First-principles data

compound; system; method; remark; result
unsaturated bond on a Si atom bonded to three N atoms, close to the interface of Si₃N₄ on the polar faces of GaN; 5.1 Å into the amorphous Si3N4 from interface 2, the N face, (000-1), of GaN against Si3N4, total charge 0, reaction: Si• + HF → Si-F + H; r²SCAN+rVV10; "one path at one site in one model; a higher saddle may be missing; more than one step, with one saddle converged; not checked against measurements"; ETS − E(DB⁰) − E(HF, gas) -0.35 eV
silicon dangling bond back-bonded to three silicon atoms near the interface of HfSiO₄ with Si(001); 0.6 Å into the Si from interface 1, the upper (001) face of Si against HfSiO4, total charge 0, reaction: Si• + HF → Si-F + H; RPBE; "one path at one site in one model; the released atom ends up bonded, not free; more than one step, with one saddle converged; not checked against measurements"; ETS − E(DB⁰) − E(HF, gas) 1.26 eV
three-coordinated Si bonded to one Ge, one O and one Si near the interface of HfO₂/SiO₂ on Si₀.₇₅Ge₀.₂₅(001) biaxially strained to Si; 0.6 Å into the Si0.75Ge0.25 from interface 1, the upper (001) face of Si0.75Ge0.25 against SiO2, total charge 0, reaction: Si• + HF → Si-F + H; HISS; "one path at one site in one model; the released atom ends up bonded, not free; an end point may not be fully relaxed; not checked against measurements"; "ETS − E(DB⁰) − E(HF, gas) 1.12 eV; ΔEFS vs. DB⁰ + HF(g) -0.89 eV; reaction energy referenced to isolated reactants, with the products fully separated -0.14 eV"
silicon dangling bond with three carbon back bonds near the interface between SiO₂ and the polar surfaces of 4H-SiC; 0.8 Å into the 4H-SiC from interface 1, the Si face, (0001), of 4H-SiC against SiO2, total charge 0, reaction: Si• + HF → Si-F + H; RPBE; "one path at one site in one model; the released atom ends up bonded, not free; more than one step, with one saddle converged; not checked against measurements"; ETS − E(DB⁰) − E(HF, gas) 1.46 eV
Ge dangling bond backed by two O and one Ge near the GeO₂/Ge(001) interface (model 2); 1.1 Å into the amorphous GeO2 from interface 1, total charge 0, reaction: Ge• + HF → Ge-F + H; hybrid DFT (HSE06); "one path at one site in one model; a route with other bond changes is lower; an end point may not be fully relaxed; more than one step, with one saddle converged; not checked against measurements"; ETS − E(DB⁰) − E(HF, gas) 1.80 eV
dangling bond on an As atom back-bonded to two Ga atoms close to the As-terminated GaAs(001)/Al₂O₃ interface; 0.7 Å into the GaAs from interface 1, the upper As-terminated (001) face of GaAs against Al2O3, total charge 0, reaction: among the atoms of As• + HF, a step that breaks As-As, O-Al and F-H and forms As-H, As-As and Al-F; HISS; "one path at one site in one model; a more direct path may be much lower; an end point may not be fully relaxed; may include a change elsewhere in the stack; not checked against measurements"; ETS − E(DB⁰) − E(HF, gas) 0.28 eV
silicon dangling bond with three oxygen back bonds near the interface between SiO₂ and Si(001) (model 3); 3.6 Å into the amorphous SiO2 from interface 2, total charge 0, reaction: Si• + HF → Si-F + H; hybrid DFT (HSE06); "one path at one site in one model; the released atom ends up bonded, not free; more than one step, with one saddle converged; not checked against measurements"; ETS − E(DB⁰) − E(HF, gas) 0.77 eV
a Si dangling bond (backed by three N) near the interface of Si3N4 on the polar faces of Al0.25Ga0.75N; 5.1 Å into the amorphous Si3N4 from interface 2, the N face, (000-1), of Al0.25Ga0.75N against Si3N4, total charge 0, reaction: Si• + HF → Si-F + H; DFT (r2SCAN); "one path at one site in one model; a higher saddle may be missing; more than one step, with one saddle converged; not checked against measurements"; ETS − E(DB⁰) − E(HF, gas) -0.10 eV